At the ωB97M-V/SMD//B3LYP-D4 level, the third transition state for Si–N bond cleavage by aqueous OH⁻ in the silicon nitride cluster model Si(NHSiH₃)₂(NH₂)-NH₂ (3 further explicit waters, etchant at 1 mol/L, associative path; at this point: Si-N breaks) shows a Si(central)–N(leaving) Wiberg index of 0.23, an IAO charge on the central Si atom of 1.73 e and a net atomic charge of the leaving N from IAO population analysis of -0.79 e.
According to HSE06 on r²SCAN geometries, a Ga atom (bonded to 4 O; 3.85 Å from the defect) at an O vacancy (charge +2; the missing O was bonded to 1 In, 1 Ga and 1 Zn; nearest metals Zn at 2.0 Å, In at 2.3 Å, Ga at 2.5 Å, Zn at 3.1 Å and In at 3.3 Å) in amorphous InGaZnO4 (cooled at 270 K/ps) (remark: such values missed their lab check; a learned potential made the glass) has a C_Q(⁷¹Ga) of -14.5 MHz.
According to DD-r²SCAN, a P_{O} center in MgO (net magnetization 1 μB (q = +4), 0 μB (q = +3)) (remark: it has rearranged away from the named sites; one charge is never the lowest (negative U); an unsure charge correction; such barriers missed their lab check, and real ones can be far lower) has a ΔEb for hole capture, q = +3 (classical, from potential energy curves along the configuration coordinate) of 0.24 eV and an activation barrier for capture of a hole at charge +3, Marcus model of 0.20 eV.
At the ωB97M-V//r²SCAN+rVV10 level, the reaction O-[C4H12NSi]* + Ru(EtCp)(dmpd) → O-Ru(EtCp)* + [C4H12NSi]dmpd (Ru(EtCp)(dmpd) = (2,4-dimethylpentadienyl)(ethylcyclopentadienyl)ruthenium) at a full inhibitor layer of bis(dimethylamino)dimethylsilane (bound by SiMe2(NMe2)2 + H* → SiC4H12N* + C2H7N; 0.7 per nm²) on methylated amorphous SiO2 (a model of SiOCH), with 2.8 Si-CH3 and 1.4 OH per nm² (1.45 nm² cell) (remark: not checked against measurements; a higher saddle may lie on the way; one patch of a glass that a learned potential made; the slab may have a lower form) shows an apparent activation energy relative to the separated reactants of 2.59 eV and an Ea from the adsorbed state of 3.44 eV.